| crystal | symmetry | system | functional | remark | isotropic hyperfine parameter a(⁶⁹Ga) [MHz] | b(⁶⁹Ga) (axial hf term, A∥ = a + 2b) [MHz] |
|---|---|---|---|---|---|---|
| wurtzite GaN | P63mc | O on N's site next to a vacancy of Ga, charge 0, spin 1, about Cs symmetry, nucleus: Ga with 4 N at 1.88 to 1.99 Å, 4.68 Å from the atom with the most spin | DD-PBE0 on HSE06 geometries | the ground state is unsure; the isotropic part lacks core polarization | -11.3 | 0.84 |